Calculated properties

RbO2Cl [Cmcm], +0.5% biaxial strain in the (001) plane; r2SCAN+D4; energy relative to the unstrained cell 0.131 meV/atom; mean in-plane stress, positive in tension 0.218 GPa
MgZnCd2Te4 [Cm], +3% biaxial strain in (010), no Poisson relaxation; r2SCAN meta-GGA; energy relative to the unstrained cell 16.90 meV/atom; mean in-plane stress, positive in tension 2.553 GPa
MgCd3SeTe3 [P3m1], -0.75% uniaxial deformation along [11-20]; r2SCAN meta-GGA; energy relative to the unstrained cell 0.227 meV/atom; uniaxial stress, positive in tension -0.294 GPa
Cd2Hg2ZnSe5 [R3m], -1.2% (10-10) biaxial strain; DFT (PBEsol); energy relative to the unstrained cell 1.786 meV/atom; mean in-plane stress, positive in tension -0.887 GPa